Simulation summary

Compound	Space group	Functional	Result
HfZrTiNi2Pd2As4	Pm	r2SCAN	Zr NQCC (absolute value) 16.9 MHz; highest Zr NQR frequency 4.94 MHz; titanium electric field gradient (V_zz) -1.43 ×10²¹ V/m²; asymmetry parameter of the electric field gradient at Ti 0.01; Ti NQCC (absolute value) 8.51 MHz; highest Ti NQR frequency 1.82 MHz
Ga2Sc	Imma, No. 74	r2SCAN	Ga NQCC (absolute value) 18.9 MHz; highest Ga NQR frequency 9.45 MHz
GaNi3Zn2	P4/mmm, No. 123	r2SCAN	Ga NQCC (absolute value) 11.1 MHz; highest Ga NQR frequency 5.53 MHz
LaSr2Zn2	P4/mbm, No. 127	r2SCAN	La NQCC (absolute value) 28.9 MHz; highest La NQR frequency 6.19 MHz; zinc electric field gradient (V_zz) -3.85 ×10²¹ V/m²; asymmetry parameter of the electric field gradient at Zn 0.52; Zn NQCC (absolute value) 11.4 MHz; highest Zn NQR frequency 3.25 MHz
N2NbO2Ta	C2/m, No. 12	r2SCAN	Nb NQCC (absolute value) 49.6 MHz; highest Nb NQR frequency 8.21 MHz
CrMgO6Pu	P-31c, No. 163	r2SCAN+U	Cr NQCC (absolute value) 4.79 MHz; highest Cr NQR frequency 2.39 MHz; oxygen electric field gradient (V_zz) 5.59 ×10²¹ V/m²; asymmetry parameter of the electric field gradient at O 0.53; O NQCC (absolute value) 3.46 MHz; highest O NQR frequency 0.989 MHz
Al3GaPt4	R3, No. 146	r2SCAN	Al NQCC (absolute value) 4.72 MHz; highest Al NQR frequency 1.41 MHz
CaPd2PtB	P4mm	r2SCAN	Pd NQCC (absolute value) 84.9 MHz; highest Pd NQR frequency 23.1 MHz; boron electric field gradient (V_zz) -1.00 ×10²¹ V/m²; asymmetry parameter of the electric field gradient at B 0.00; B NQCC (absolute value) 0.983 MHz; highest B NQR frequency 0.491 MHz
GeNiV2	P2_1/m, No. 11	r2SCAN	Ge NQCC (absolute value) 28.7 MHz; highest Ge NQR frequency 4.75 MHz
CsRbSe3Sn	C2/m, No. 12	r2SCAN+rVV10	Rb NQCC (absolute value) 5.10 MHz; highest Rb NQR frequency 2.85 MHz; tin electric field gradient (V_zz) -12.9 ×10²¹ V/m²; asymmetry parameter of the electric field gradient at Sn 0.82
KMnPaSe4	P2_1/m, No. 11	r2SCAN+rVV10	Mn NQCC (absolute value) 24.1 MHz; highest Mn NQR frequency 6.84 MHz
Bi2IrO6Sr	P2_1/c, No. 14	r2SCAN	Bi NQCC (absolute value) 398 MHz; highest Bi NQR frequency 62.3 MHz
LaMg2AuGe	I4mm	r2SCAN	Mg NQCC (absolute value) 4.67 MHz; highest Mg NQR frequency 1.37 MHz; germanium electric field gradient (V_zz) 6.09 ×10²¹ V/m²; asymmetry parameter of the electric field gradient at Ge 0.00; Ge NQCC (absolute value) 28.9 MHz; highest Ge NQR frequency 4.81 MHz
Bi2In3Mg2	C2/m, No. 12	r2SCAN+rVV10	Bi NQCC (absolute value) 283 MHz; highest Bi NQR frequency 45.8 MHz
NbO6TaV2	R3, No. 146	r2SCAN+U	Nb NQCC (absolute value) 65.8 MHz; highest Nb NQR frequency 10.9 MHz
F6NaScV	P4_2nm, No. 102	r2SCAN+U	Sc NQCC (absolute value) 9.71 MHz; highest Sc NQR frequency 1.94 MHz; vanadium electric field gradient (V_zz) 1.00 ×10²¹ V/m²; asymmetry parameter of the electric field gradient at V 0.39; V NQCC (absolute value) 1.26 MHz; highest V NQR frequency 0.265 MHz
AuBaLa	I4mm, No. 107	r2SCAN	La NQCC (absolute value) 30.4 MHz; highest La NQR frequency 6.51 MHz
As2CaNiRh	I-4m2, No. 119	r2SCAN	As NQCC (absolute value) 94.5 MHz; highest As NQR frequency 47.3 MHz
S6V3Zr	P6_322, No. 182	r2SCAN	S NQCC (absolute value) 2.74 MHz; highest S NQR frequency 1.51 MHz
Ca2InPt4Zn3	P-4m2, No. 115	r2SCAN	In NQCC (absolute value) 24.1 MHz; highest In NQR frequency 4.01 MHz
MnPdPtIn	I-4m2	r2SCAN	Pd NQCC (absolute value) 33.7 MHz; highest Pd NQR frequency 9.94 MHz; indium electric field gradient (V_zz) 0.47 ×10²¹ V/m²; asymmetry parameter of the electric field gradient at In 0.00; In NQCC (absolute value) 8.83 MHz; highest In NQR frequency 1.47 MHz
NaO9P3Sr	P-1, No. 2	r2SCAN	Sr NQCC (absolute value) 43.0 MHz; highest Sr NQR frequency 7.11 MHz
Mn2Pt8Zn	C2/m, No. 12	r2SCAN	Zn NQCC (absolute value) 3.10 MHz; highest Zn NQR frequency 0.838 MHz
Hg2INaO2	P6_222, No. 180	r2SCAN	O NQCC (absolute value) 8.01 MHz; highest O NQR frequency 2.25 MHz; iodine electric field gradient (V_zz) 7.25 ×10²¹ V/m²; asymmetry parameter of the electric field gradient at I 0.59; I NQCC (absolute value) 121 MHz; highest I NQR frequency 34.2 MHz